Simulation summary

compound & system & method & remark & result \\
\hline
HfO$_2$(100) thin-film capacitor (tetragonal P42/nmc polymorph) with N-terminated TiN(111) electrodes at zero bias (short circuit) & 8 cation planes thick, clamped to the polar phase's lattice, pseudocubic indices, fourfold axis in the plane along the polar phase's long axis, rock-salt TiN strained to fit the film, abrupt single-domain model, at the wider of its two interfaces & r²SCAN+rVV10 & not checked against measurements; an electrode reconstructed; the film reconstructed here & number of contacts per unit area between film O and electrode Ti atoms 7.6 per nm²; length of the shortest contact between oxygen in the film and titanium in the electrode 1.93 Å; mean interfacial bond length between film O and electrode Ti 2.21 Å; number of contacts per unit area between film Hf and electrode N atoms 3.8 per nm²; length of the shortest contact between hafnium in the film and nitrogen in the electrode 2.02 Å; mean interfacial bond length between film Hf and electrode N 2.15 Å \\
ferroelectric Pca2_1 ZrO$_2$(001) film sandwiched between Ti-terminated TiN(111) electrodes under short-circuit conditions & 8 cation planes thick, rock-salt TiN strained to fit the film, abrupt single-domain model, polarization counted from cubic fluorite, with 1/2 F added for each outermost cation at its top interface, polarized toward the top interface, at the interface that the polarization points away from & r²SCAN+rVV10 & not checked against measurements & number of contacts per unit area between film O and electrode Ti atoms 22.5 per nm²; length of the shortest contact between oxygen in the film and titanium in the electrode 2.07 Å; mean interfacial bond length between film O and electrode Ti 2.15 Å; number of contacts per unit area between film Zr and electrode Ti atoms 26.3 per nm²; length of the shortest contact between zirconium in the film and titanium in the electrode 2.93 Å; mean interfacial bond length between film Zr and electrode Ti 3.47 Å \\
a shorted capacitor of polar (Pca21) Hf0.5Zr0.5O2 (001) between N-ended TiN(111) electrodes & 8 cation planes thick, ordered alloy, rock-salt TiN strained to fit the film, abrupt single-domain model, polarization counted from cubic fluorite, with 1/2 O removed for each outermost cation at its top interface, polarized toward the top interface, at the interface that the polarization points away from & r²SCAN+rVV10 & not checked against measurements; an electrode reconstructed & number of contacts per unit area between film O and electrode Ti atoms 8.8 per nm²; length of the shortest contact between oxygen in the film and titanium in the electrode 1.96 Å; mean interfacial bond length between film O and electrode Ti 2.09 Å; number of contacts per unit area between film Hf and electrode Ti atoms 5.0 per nm²; length of the shortest contact between hafnium in the film and titanium in the electrode 3.12 Å; mean interfacial bond length between film Hf and electrode Ti 3.51 Å \\